Computed values

compound, functional, result
"cubic TiPtGe (100) on top of cubic GaAs (100), lattice match 2", r²SCAN+rVV10, ideal work of separation 2.52 J m⁻²; shortest nearest-neighbor distance across the interface 2.47 Å; interface dipole 0.0344 eV
orthorhombic PtSi (100) on top of hexagonal MoN (10-10), r²SCAN+rVV10, ideal work of separation 2.75 J m⁻²; shortest nearest-neighbor distance across the interface 1.73 Å; work function difference (PtSi minus MoN) 0.620 eV